the reaction Si3H8* → SiH3SiHSiH3* + H* on Si-terminated tetragonal WSi2(112) precovered with 4.8 CH3 per nm², 1.24 nm² cell / r2SCAN+rVV10//rev-vdW-DF2 (remark: not checked against measurements; the layer rearranges into a higher form than its reference, and a lower one may exist) / reaction energy for separately adsorbed reactants and products 0.10 eV
amorphous HfO₂ with 6.7 F atoms/nm², C atom (bonded to 3 H and Al; C-Al 1.97 Å) of intact adsorbed AlMe2Cl, surface coverage 0.84 nm⁻² / HSE06 ΔSCF on r2SCAN+rVV10 geometries (remark: its lab check passed, but had no case like this; one small patch, and a learned potential made the glass; the surface is metastable, as it has a lower form) / BE(C 1s) relative to E_vac of the surface prior to adsorption (single-line experimental calibration) 288.78 eV
monolayer HfOI₂ (NbOI₂ type), initialized with a polar distortion and relaxed / DFT (PBEsol) (remark: not checked against measurements; it has no polar well) / valence band edge referenced to the upper vacuum level -5.612 eV / E_CBM w.r.t. the vacuum above the top surface -4.479 eV
amorphous In-Ga-O with In:Ga = 1:2, O atom (bonded to 1 In and 3 Ga; 3.18 Å from the defect) at interstitial H (charge -1; as H on metal; nearest metals In at 1.9 Å, In at 2.0 Å, Ga at 3.2 Å, Ga at 3.2 Å and In at 3.5 Å) / DFT (r2SCAN) (remark: not checked against measurements; a learned potential made the glass; usually not the lowest form at this charge; includes a lasting rearrangement of the glass; without the cell's charged background, about 0.2 eV higher per unit of positive charge; with the core hole its sign may differ) / initial-state chemical shift of the O 1s binding energy from its mean in the defect-free film 0.20 eV / O 1s BE shift (initial state only, same atom, defective minus pristine) 0.27 eV
h-BN (P6₃/mmc), C atom occupying a B lattice site (CB), total spin moment of 0 μB in the +1 charge state and 1 μB in the 0 charge state / DD-r2SCAN / ε(+1/0) − Ev 4.17 eV / Ec − ε(+1/0) 2.57 eV
hydroxylated (101) face of α-cristobalite SiO₂ with 4.9 OH nm⁻² present as single silanols, band of the Si-O stretch of O bonded to Hf and Si (mixed with the symmetric Hf-O stretch of O bonded to Hf and Si; the higher in wavenumber of 2 such; one mode per cell) at the reacting site after the step Hf-O-H* + SiH3(NiPr2) → Hf-O-SiH3* + HNiPr2 (earlier: HfCl4 binds at O-H and loses Cl as HCl, then H2O replaces the grafted group's Cl with OH, releasing HCl (three times)), 1.6 nm² surface cell / DFT (PBEsol) (remark: such values missed their lab check in r2SCAN+rVV10; the product may have lower forms) / ω_harm 1049 1/cm
Co (P63/mmc), (30-34) surface, unreconstructed, terrace ending in a close pair of planes, vicinal to (10-11), lowest-energy edge termination in PBEsol, whose least coordinated atom is Co with 7 neighbours / RPBE on rescaled PBEsol geometries (remark: not checked against measurements) / vacuum work function 4.47 eV; vs observed: Co (phase not stated): work function = 5 eV (clean surface in vacuum)
zinc blende ZnS (F4̄3m), Cl–vacancy defect pair (ClS–VS), charge +1, atom: Cl with 4 Zn at 2.50 to 2.85 Å, part of the defect / DFT (r2SCAN) / ground-state q_Bader(Cl) -0.66 e
amorphous In-Ga-O with In:Ga = 2:1, Ga atom (neighbours O at 1.84, 1.88 and 1.92 Å; H at 1.53 Å; nearest metal In at 3.15 Å; 1.53 Å from the defect) at an O vacancy holding two H (charge 0; as two H on metals; the missing O was bonded to 1 In and 2 Ga; nearest metals Ga at 2.0 Å, Ga at 2.1 Å, In at 2.4 Å, In at 2.9 Å and Ga at 3.6 Å) / HSE06 on r2SCAN geometries (remark: such values missed their lab check; a learned potential made the glass) / ⁷¹Ga quadrupole coupling C_Q (eQV_zz/h) -28.5 MHz / ηQ 0.57
NH2 adsorbed on GaN(0001), with three F for every four top Ga atoms, coverage 0.95 per nm², intact / rev-vdW-DF2//r2SCAN+rVV10 (remark: not checked against measurements; the slab has an unscreened polarization field; a bond of the surface opens) / adsorption energy E_ads (negative = exothermic) -1.91 eV
gaseous PH(NEt2)2, name: bis(diethylamino)phosphine / binary-encounter-Bethe (BEB) theory on Hartree-Fock orbitals with an ωB97M-V threshold (remark: not checked against measurements) / electron-impact ionization rate constant (Maxwellian EEDF, Te = 2 eV) 8.7e-16 m³/s / electron-impact ionization rate constant (Maxwellian EEDF, Te = 3 eV) 6e-15 m³/s / electron-impact ionization rate constant (Maxwellian EEDF, Te = 5 eV) 3.7e-14 m³/s / electron-impact ionization rate constant (Maxwellian EEDF, Te = 10 eV) 1.9e-13 m³/s
clean (101̄0) facet of wurtzite-phase ZnO, reaction SiH2(NEt2)2 → SiH2(NEt2)* + NEt2* (dissociative adsorption), 1.34 nm² supercell / r2SCAN+rVV10 (remark: not checked against measurements) / energy of adsorption before reaction, with negative values for bound states -3.13 eV / energy of reaction, from isolated reactants to product -2.05 eV / E_rxn at the most stable site found (product vs. separated reactants) -2.31 eV
Mo (Im-3m), C-P pair (interstitial C and P on Mo's site), 108-site supercell, 1.76 Å apart, sharing no host neighbours, C beside 5 Mo / PBEsol on rescaled r2SCAN geometries (remark: not checked against measurements; the interaction reaches far, so further shells and periodic images may matter) / E_bind (> 0 attractive, < 0 repulsive) 0.885 eV
Ga₂O₃ (amorphous), Ga atom (neighbours O at 1.95, 2.01, 2.01, 2.02 and 2.34 Å; H at 1.54 Å; nearest metal Ga at 2.94 Å; 1.54 Å from the defect) at an O vacancy holding one H (charge -1; as H on metal; the missing O was bonded to 3 Ga; nearest metals Ga at 1.7 Å, Ga at 1.7 Å, Ga at 2.0 Å, Ga at 3.3 Å and Ga at 3.3 Å) / HSE06 ΔSCF on r2SCAN geometries (remark: not checked against measurements; a learned potential made the glass; metals trap two of the electrons; without the cell's charged background, about 0.2 eV higher per unit of positive charge) / ΔBE(Ga 2p) relative to the Ga mean in the defect-free film -0.67 eV
In-Ga-Zn oxide (amorphous, 1:1:2 metal atomic ratio), Ga atom (bonded to 4 O; 3.93 Å from the defect) at interstitial H (charge -1; as H on metal; nearest metals Ga at 1.6 Å, In at 2.2 Å, Zn at 2.6 Å, Zn at 2.7 Å and Ga at 3.6 Å) / DFT (r2SCAN) (remark: such values missed their lab check; a learned potential made the glass; usually not the lowest form at this charge; includes a lasting rearrangement of the glass; the sign means little, as η is near 1) / ⁷¹Ga quadrupole coupling C_Q (eQV_zz/h) 8.0 MHz / ηQ 0.99
Ge, substitutional Au atom (AuGe), at the measured lattice, charge 0, spin 1/2, about Cs symmetry, nucleus: Ge with 4 Ge at 2.45 Å, 4.0 Å from the atom with the most spin, mean of 2 alike / hybrid DFT (HSE06) (remark: sensitive to the k-mesh) / net unpaired spin inside the atomic Voronoi polyhedron 0.034 electrons / atomic s spin population ρs (PAW sphere) 0.002 electrons / spin-up minus spin-down p occupation in the atom's PAW sphere 0.019 electrons / atomic d spin population ρd (PAW sphere) 0.001 electrons
AlN, Ca atom occupying an Al lattice site (CaAl), charge 0, spin 1/2, about Cs symmetry, nucleus: Al with 4 N at 1.88 to 1.90 Å, 3.27 Å from the atom with the most spin / hybrid DFT (HSE06) (remark: the isotropic part lacks core polarization) / a_iso(²⁷Al) 0.47 MHz / ²⁷Al dipolar hyperfine coupling b (A∥ = a_iso + 2b) 0.69 MHz
clean InP(110) surface, O atom (in O3Ru; bonded to Ru, and to P and In of the surface) of reacted RuO4 (split into O3Ru (on In and P) and O (on In and P)), surface coverage 0.68 nm⁻² / HSE06 ΔSCF on r2SCAN+rVV10 geometries (remark: its lab check passed, but had no case like this; other products may be lower) / BE(O 1s) relative to E_vac of the surface prior to adsorption (single-line experimental calibration) 536.46 eV
amorphous Ga-Zn-O with Ga:Zn = 5:1, Ga atom (neighbours O at 1.85, 1.88, 1.98 and 2.16 Å; H at 1.62 Å; nearest metal Ga at 2.83 Å; 1.62 Å from the defect) at an O vacancy holding one H (charge 0; as H on metal; the missing O was bonded to 3 Ga and 1 Zn; nearest metals Ga at 1.6 Å, Ga at 1.9 Å, Ga at 2.0 Å, Zn at 2.6 Å and Ga at 3.5 Å) / DFT (r2SCAN) (remark: a learned potential made the glass; this form is never the stable one in HSE06) / s contribution to the local spin moment in the PAW sphere 0.022 electrons / on-site p spin magnetisation within the PAW radius 0.030 electrons / nd↑ − nd↓ in the atom's PAW sphere 0.005 electrons
F-terminated bixbyite Y₂O₃(111) (3.1 F nm⁻²), reaction Y* + 3 F* + 2 HNMe2(g) → Y vacancy + YF(NMe2)2(g) + 2 HF(g) at a top Y atom (originally bonded to 3 O and 3 F), 1.94 nm² supercell / r2SCAN+rVV10 (remark: this method missed its lab check on which materials etch) / overall reaction energy per atom removed 11.60 eV
(2×2)-O_hcp/Ru(0001) at θ_O = 0.25, Si atom (bonded to 3 O and C) of intact adsorbed Si(nPr)(OMe)3, surface coverage 0.57 nm⁻² / PBEsol ΔSCF on r2SCAN+rVV10 geometries (remark: its lab check passed, but had no case like this) / BE(Si 2p3/2) relative to the Fermi edge with single-line experimental calibration 102.04 eV
hydroxylated anatase TiO₂ (001) facet with 4.7 singly coordinated OH groups per nm², O atom (in C2H7O3Ti; bonded to H and Ti; accepting an H bond from O, donating an H bond to O) of the adsorbed product of the step O-Ti(OMe)3* + H2O → O-Ti(OH)(OMe)2* + MeOH (earlier: Ti(OMe)4 monomer binds at O-H and loses OMe as MeOH), surface coverage 0.78 nm⁻² / PBEsol ΔSCF on r2SCAN+rVV10 geometries (remark: its lab check passed, but had no case like this; the real surface's full reconstruction is left out; the product may have lower forms) / BE(O 1s) relative to E_vac of the surface prior to adsorption (single-line experimental calibration) 536.70 eV / EB(O 1s) − EB(substrate O 1s) 1.01 eV
amorphous In-Ga-Zn oxide (In:Ga:Zn = 3:1:2), O atom (bonded to 3 In; 2.83 Å from the defect) at interstitial H (charge -1; as a hydroxyl; nearest metals Ga at 2.6 Å, In at 2.7 Å, In at 2.7 Å, Zn at 2.8 Å and Zn at 2.8 Å) / DFT (r2SCAN) (remark: not checked against measurements; a learned potential made the glass; metals trap two of the electrons, and in HSE06 such forms are almost never as stable as charge +1; includes a lasting rearrangement of the glass; without the cell's charged background, about 0.2 eV higher per unit of positive charge; with the core hole its sign may differ) / initial-state chemical shift of the O 1s binding energy from its mean in the defect-free film -0.20 eV / O 1s BE shift (initial state only, same atom, defective minus pristine) -0.20 eV
Si₀.₅Ge₀.₅(100), with OH on each dimer's Si and H on its Ge, on alternate sides of the row, band of the Si-O stretch of OH bonded to Si (mixed with the bend of OH bonded to Si; motion of the slab's own bonds; the higher in wavenumber of 2 such; one mode per cell) at the reacting site before the step O-H* + Hf(NMe2)4 → O-Hf(NMe2)3* + HNMe2, 1.2 nm² surface cell / rev-vdW-DF2 (remark: not checked against measurements; one random arrangement of the alloy) / absolute IR intensity A per cell (E-field perpendicular to the surface) 2.0 km/mol